Calculations on the aqueous oxidation of the Ge-Si bond of Ge(SiH3)3-SiH3 (a cluster model of SiGe) by H2O2 with F⁻ (3 further explicit waters, etchant at 1 mol/L, its parts already together, multistep oxidation) with ωB97M-V/C-PCM//B3LYP-D4 (remark: this method missed its lab check) yield a reactant-complex free energy at 25 °C, referenced to the free reactants of 30.2 kJ/mol, a first transition-state free energy referenced to the reactants at infinite separation (silicon–fluorine bond formation, 25 °C) of 58.2 kJ/mol, a ΔG of the pre-cleavage intermediate measured from the separated reactants at 25 °C of 28.7 kJ/mol, a Gibbs energy of the second transition state relative to the separated reactants (Ge-O forms, Si-O forms, Ge-Si breaks and O-O breaks, 25 °C) of 85.5 kJ/mol and a ΔG(separated reactants → product complex) at 25 °C of -364.1 kJ/mol. Calculations on Si substituting for Mo at the (112)[1-10] symmetric tilt grain boundary in C11b MoSi2 (one antisite atom per 0.82 nm²) with RPBE (remark: not checked against measurements; the antisite atom relaxes over 1 Å off that site) yield a segregation energy at the most stable site, relative to a substitutional site in bulk MoSi2 (negative = favorable segregation) of -2.21 eV. With GGA-PBEsol, we obtain for a perovskite superlattice with SrZrO3 and BaZrO3 layered parallel to the (111) plane (3 and 1 cation planes in turn, stress-free, space group P21, pseudocubic axes a ≤ b ≤ c, single domain at 0 K and fixed strain) (remark: not checked against measurements; the cell is polar, so this may be a frozen ferroelectric's response) a directionally averaged static relative permittivity εr of 40.2, an out-of-plane εs of 42.8, a static dielectric tensor component εaa of 41.9, a static dielectric tensor component εbb of 39.4 and a static permittivity parallel to the c axis of 39.4. With LAK on r²SCAN geometries, we obtain for heavily germanium-doped BP (F-43m, 1.3×10²¹ dopant atoms/cm³ on 3.12% of the phosphorus sites) (periodic array of neutral dopants, at the undoped r2SCAN lattice, no spin-orbit coupling) (remark: the same calculation in HSE06 missed its lab check) a hole conductivity effective mass of 0.437 mₑ and a ħω_p of 2.06 eV. Calculations on the wet-etch step in which aqueous OH⁻ breaks the Si-H bond of SiGe (modeled as the cluster SiH(GeH3)F-H) (3 further explicit waters, etchant at 1 mol/L, associative path) with ωB97M-V/C-PCM//B3LYP-D4 (remark: this method missed its lab check; rough, as its top isn't a saddle) yield an effective activation Gibbs energy at 25 °C (maximum rise above the lowest preceding minimum, reactants included) of 50.3 kJ/mol and a base-10 logarithm of the per-bond Eyring rate in s⁻¹ at 25 °C and an etchant concentration of 1 mol L⁻¹ of 4.0. Calculations on Ba-doped polar orthorhombic Hf0.5Zr0.5O2 (Pca2₁) with Ba on 3.12% of cation sites and charge-compensating vacancies on 1.56% of O sites ((111) film at 0% biaxial strain, one quasi-random Zr16Hf15BaO63 cell, uniform polarization reversal with oxygen crossing the cation planes, through Pbcm) with GGA-PBEsol (remark: the same calculation in r2SCAN+rVV10 missed its lab check; real films switch at far lower fields) yield a theoretical intrinsic coercivity from the steepest slope of the polarization-reversal path, forward of 18.2 MV/cm and an intrinsic coercive field for backward switching, from the steepest slope of the energy path of 16.8 MV/cm. With HSE06 ΔSCF on r²SCAN+rVV10 geometries, we obtain for a Cl atom (bonded to Hf, and to Hf of the surface) of intact adsorbed HfCl4 on hydroxylated monoclinic HfO2(-111), with 2.3 terminal OH, 2.3 bridging OH and 2.3 H2O per nm² (coverage 0.76 per nm²) (remark: not checked against measurements; a bond of the surface opens) a Cl 2p3/2 XPS chemical shift referenced to the Cl atom bonded to Hf in the free HfCl4 molecule of -2.14 eV. With rev-vdW-DF2, we obtain for an ordered monolayer of the phosphonic acid C4H11O3P (R-PO(OH)2 → RPO3* + H2, R = butyl) on (110) face of bare tantalum (4.35 molecules per nm², 1 per cell) (remark: this kind of calculation missed its lab check) a monolayer thickness d between the uppermost atoms of the uncoated substrate and of the molecules, neglecting H of 7.2 Å. Calculations on TiO2 in the rutile structure with In on 1 of the Ti sites and Li on 1 of the interstitial sites in 16 formula units (lowest arrangement found, stress-free, space group P1, the ideal rutile cell's axes a ≤ b, single domain at 0 K and fixed strain) with LDA (remark: the same calculation in r2SCAN+rVV10 missed its lab check; the rutile cell can't hold a distortion that may lower it; undoped rutile TiO2 comes out much too soft) yield a lowest principal static dielectric constant of 97.2, a middle eigenvalue of the static dielectric tensor of 143 and a max. principal static k-value of 175. Calculations on randomly distributed substitutional Ta on Ru sites in Ru (space group P63/mmc) (3.1 per 100 lattice sites) with GGA-PBEsol yield a calculated density of 12.9 g/cm^3 and a volumetric strain with respect to the ideal crystal with an equal number of sites (error bar of at least 0.5 percentage points) of 0.9 %. Calculations on Cu on the Mg site in MgO (charge 0, spin 1/2, about D4h symmetry, nucleus: O with 5 Mg at 2.06 to 2.10 Å and 1 Cu at 2.16 Å, 2.16 Å from the atom with the most spin, mean of 4 alike) with HSE yield a smallest-magnitude principal value of the ¹⁷O hyperfine tensor of -4.63 MHz, an intermediate-magnitude principal value of the ¹⁷O hyperfine tensor of -4.65 MHz, a largest-magnitude principal value of the ¹⁷O hyperfine tensor of -18.5 MHz and a core spin-polarisation contribution to A_iso(¹⁷O) of 3.07 MHz. With LAK on r²SCAN geometries, we obtain for O-doped 4H-SiC (P6₃mc, 1.3×10²¹ cm⁻³, 2.78% of Si sites substituted) (periodic array of neutral dopants, site beside 4 C (hexagonal), at the undoped r2SCAN lattice, site symmetry m, no spin-orbit coupling) (remark: not checked against measurements; another form is close in energy, and other methods may prefer it) a spin magnetic moment per dopant atom of 2 μ_B, a local magnetization on O of 0.14 μ_B and a magnetic moment μNN on the neighbors of O of 0.82 μ_B. Calculations on the reaction Y* + CO(g) → Y(CO)* at a top Y atom (originally bonded to 3 O and 3 F) on surface-fluorinated bixbyite Y2O3(111) (F coverage: 3.1 atoms/nm²) (1.94 nm² cell) with ωB97M-V//r²SCAN+rVV10 (remark: not checked against measurements; a state may be metastable) yield a ΔE_uptake of the ligand of -0.19 eV. With rev-vdW-DF2, we obtain for the band of the bend of SiH bonded to four Mo (2 modes per cell) at the reacting site after the step SiH2* → SiH* + H* (earlier: SiH4 dissociates at its bond to H, then the fragment gives H to the face) on bare Mo(110) (1.1 nm² cell) (remark: not checked against measurements; the product may have lower forms) an absolute IR intensity A per cell (E-field perpendicular to the surface) of 0.0 km/mol. Calculations on an In atom (neighbours O at 2.08, 2.09, 2.13 and 2.17 Å; H at 2.24 Å; nearest metal Zn at 3.12 Å; 2.11 Å from the defect) at an O vacancy with one H 2.3 Å away (charge 0; as H on metal; the missing O was bonded to 3 In; the metals nearest to the vacant site are In at 1.9 Å, In at 2.1 Å, In at 2.2 Å, In at 2.9 Å and In at 3.3 Å) in amorphous In-Zn oxide (In:Zn = 5:1) with HSE06 on r²SCAN geometries (remark: not checked against measurements; a learned potential made the glass; it may ionize in a larger cell; this method's Ga and In couplings were 30 to 70% too small in two measured radicals; the isotropic part lacks core polarization; this form is never the stable one in HSE06) yield an isotropic part of the ¹¹⁵In hyperfine tensor of 1143 MHz, a ¹¹⁵In HFCC (smallest-magnitude principal component) of 1097 MHz, a principal ¹¹⁵In hyperfine coupling constant of intermediate magnitude of 1099 MHz and a ¹¹⁵In hyperfine interaction along the principal axis of strongest coupling of 1234 MHz. Calculations on a Ga atom (neighbours O at 1.83, 1.93 and 1.93 Å; H at 1.59 Å; nearest metal Zn at 2.80 Å; 1.59 Å from the defect) at an O vacancy holding one H (charge -1; as H on metal; the missing O was bonded to 2 In and 1 Ga; nearest metals Ga at 2.0 Å, In at 2.4 Å, In at 2.4 Å, Zn at 3.1 Å and Ga at 3.1 Å) in amorphous In-Ga-Zn-O (In:Ga:Zn = 2:1:3) with r²SCAN (remark: such values missed their lab check; a learned potential made the glass; it may ionize in a larger cell; metals trap two of the electrons, and in HSE06 such forms are almost never as stable as charge +1; includes a lasting rearrangement of the glass) yield a ⁷¹Ga QCC (C_Q) of 25.6 MHz and an EFG tensor asymmetry of 0.53.